First-principles data

Compound; Space group; System; Method; E_surf [J/m^2]
CsKO; F-43m; (110) surface, 9.3 Å film; MACE-MPA-0 (machine-learned potential); 0.09